bilayer of MoSSe (S-Mo-Se from the bottom) on WSe2 midway between AbA BaB and AbA CbC stacking, sites labeled bottom to top, uppercase for anions and lowercase for cations, strained to the same lattice parameter | HSE06-D3(BJ) on r2SCAN+rVV10 geometries (remark: not checked against measurements) | electrostatic potential of the top vacuum region relative to the bottom one: 697.3 mV
4-monolayer-thick MoSe2 film stacked AbA/BcB/CbC/AcA from bottom to top, anion positions in capital letters, lowest atomic plane first | HSE06-D3(BJ) on r2SCAN+rVV10 geometries (remark: not checked against measurements) | electrostatic potential of the top vacuum region relative to the bottom one: 0.0 mV | perpendicular 2D polarization P⊥ (positive from bottom to top): 0.000 pC/m
a parallel bilayer of BN in Ab Bc stacking, under a vertical pressure of 4 GPa, sites lettered from the bottom, anions in capitals | optB86b-vdW (remark: not checked against measurements) | electrostatic potential of the top vacuum region relative to the bottom one: 249.8 mV | interlayer shear phonon frequency with the layers treated as rigid: 51.5 1/cm | rigid-layer compressional mode frequency: 134.5 1/cm | ⟨φ⟩_top − ⟨φ⟩_bottom (layer averages of the electrostatic potential at the atoms): 242.2 mV
antiparallel bilayer of SnS2 on GaS midway between AbbA BaC and AbbA CbA stacking, sites labeled bottom to top, uppercase for anions and lowercase for cations, strained to the same lattice parameter | HSE06-D3(BJ) on r2SCAN+rVV10 geometries (remark: not checked against measurements) | electrostatic potential of the top vacuum region relative to the bottom one: -8.8 mV